First-principles data

Task: estimate the HSE06 result for the (110) surface of Hf3Mn2Ir (space group P4/mmm) (8.9 Å film).
Answer: total magnetic moment per atom 0.5 μB/atom

Q: What does GAM give for PtCo₅Al₆ (space group Cmmm)?
A: The total magnetic moment per atom is 0.2 μB/atom.

Task: estimate the BEEF-vdW result for Mn5Ga6 (space group Immm).
Answer: total magnetic moment per atom 1.2 μB/atom

Task: estimate the PBEsol result for the (110) surface of Fe6CoPt2Ni (space group P4mm) (3.8 Å film).
Answer: total magnetic moment per atom 2.1 μB/atom

Task: estimate the HSE06 result for the (1 1 0) Co₄Pt₅Ni surface (space group P4/mmm) (3.8 Å thick film) (remark: doubtful: the cells may be in different spin or electronic states, so their differences needn't come from the stated change).
Answer: total magnetic moment per atom 1.3 μB/atom

Q: What does HSE06 give for the (0 0 1) FeNi₂ surface (space group Cmcm) (7.0 Å thick film) (remark: doubtful: the cells may be in different spin or electronic states, so their differences needn't come from the stated change)?
A: The total magnetic moment per atom is 1.6 μB/atom.

Task: estimate the optPBE-vdW result for the (0 0 1) TlFeBr₃ surface (space group Pnma) (15.1 Å thick film).
Answer: total magnetic moment per atom 0.8 μB/atom

Q: What does HISS give for Ti2CrCN2 (space group Immm)?
A: The total magnetic moment per atom is 0.4 μB/atom.